First-principles data

DFT (r2SCAN) run on Ba₄Ce₂BiNbO₁₂ (R3̄), (0001) facet finished: E_vac − E_VBM = 3.3 eV
r2SCAN+rVV10 run on magnesium indium niobium nitride Mg₂InNbN₄ (I4̄2m), (102) facet finished: E_vac − E_VBM = 4.1 eV
DFT (r2SCAN) run on TlScO2 (R-3m), (10-17) surface finished: E_vac − E_VBM = 4.8 eV
DFT (r2SCAN) run on Ca₂YMoO₅N (Cmc2₁), (110) facet finished: E_vac − E_VBM = 5.5 eV